{"compound": "third transition state in the aqueous cleavage of the Ge-Ge bond of Ge(GeH3)(OH)2-GeH3 (a cluster model of germanium) by F⁻", "system": "2 further explicit waters, etchant at 1 mol/L, associative path; at this point: H transfer", "method": "B3LYP-D4/C-PCM", "Ge-Ge distance (bond to the leaving group) [Å]": 4.112, "magnitude of the imaginary frequency [cm-1]": 1392}
{"compound": "TS-2 of aqueous NH2O⁻ attack cleaving the Ge–Ge bond in Ge(OH)3-GeH3, a germanium cluster model", "system": "3 further explicit waters, etchant at 1 mol/L, associative path; at this point: Ge-Ge breaks", "method": "B3LYP-D4/C-PCM", "Ge-Ge distance (bond to the leaving group) [Å]": 3.395, "magnitude of the imaginary frequency [cm-1]": 80}
{"compound": "the intermediate in the aqueous oxidation of the Ge-Ge bond of Ge(OGeH3)3-GeH3 (a cluster model of germanium under its native oxide) by HO2⁻", "system": "3 further explicit waters, etchant at 1 mol/L, multistep oxidation; at this point: adduct", "method": "B3LYP-D4/C-PCM", "Ge-Ge distance (bond to the leaving group) [Å]": 2.448}